First-principles data

| Compound | Space group | Functional | Result |
|---|---|---|---|
| Zr10In3Sb3 | P-62m | r²SCAN | plasma frequency 2.24 eV; rms Fermi velocity 3.12 ×10⁵ m/s; resistivity times mean free path 33.0 ×10⁻¹⁶ Ω m²; lowest plasma frequency 1.86 eV; highest plasma frequency 2.85 eV; resistivity times mean free path along best axis 22.4 ×10⁻¹⁶ Ω m² |
| La4RhPt | C2/c | r²SCAN | field gradient Vzz (Rh) -15.1 ×10²¹ V/m²; field gradient's asymmetry (Rh) 0.57 |